Crystal	Case	Theory	Remark	O K-edge XAS onset energy averaged over the 3 sites coordinated by 1 In, 1 Ga and 2 Zn (at a cross section of 0.25 Mb, broadened by 1 eV, aligned to the experimental ZnO peak) [eV]	Mean O K-edge NEXAFS onset of the 5 sites having 4 Zn as bonded neighbours (threshold of 0.25 Mb, spectra broadened by 1 eV and calibrated to the experimental peak of ZnO) [eV]	Centre of gravity of the oxygen K-edge absorption spectrum over 528–548 eV, with 1 eV broadening and calibration to the measured peak of ZnO, averaged across 25 sites [eV]	Centre of gravity of the oxygen K-edge X-ray absorption from 528 to 548 eV, with 1 eV broadening and the energy scale set by the measured ZnO peak, smallest of 25 site values [eV]	Highest O K-edge XAS centroid among 25 sites (528–548 eV window, 1 eV broadening, aligned to the experimental peak of ZnO) [eV]	1σ spread of the O K-edge absorption centroid over 25 sites [eV]
amorphous indium gallium zinc oxide with an atomic ratio of In:Ga:Zn = 1:1:4	O atom (of those within 4 Å) whose 1s level changes most at an O vacancy (charge 0)	LAK with a full core hole on r²SCAN geometries	such values missed their lab check; a learned potential made the glass; some sites may ionize in a larger cell; some sites include a lasting rearrangement of the glass	531.67	531.78	538.49	537.80	538.81	0.23